First-principles data

When CuDyGe (space group P6₃mc) is calculated with DFT-r2SCAN, the lightness in the CIE L*a*b* color space is 82, the a* is -1, the b* value is 14 and the colour coordinate C* (CIELAB) is 14.